Simulation summary

- Mo(CH2CHCH2)Cp(CO)2 adsorbed on Mo(321) precovered with 10.8 O per nm², 1.67 nm² cell: r²SCAN+rVV10//rev-vdW-DF2 (remark: the same calculation in rev-vdW-DF2 missed its lab check on clean surfaces; an adsorbed state may be short-lived; it may split as it lands; an adsorbate's ring lies on the surface, and has nearly left its metal; it binds differently on the clean surface) change in adsorption energy relative to the clean surface (positive = weaker binding) 5.32 eV
- SiH3SiHSiH3 adsorbed on Ru/Si-terminated CsCl-type RuSi(110) precovered with 3.1 PF3 per nm², 0.97 nm² cell: optB88-vdW//rev-vdW-DF2 (remark: the same calculation in rev-vdW-DF2 missed its lab check on clean surfaces; an adsorbate has partly split; an adsorbed state may be short-lived; a bond is so stretched that an adsorbate may be little more than its pieces) change in adsorption energy relative to the clean surface (positive = weaker binding) 0.79 eV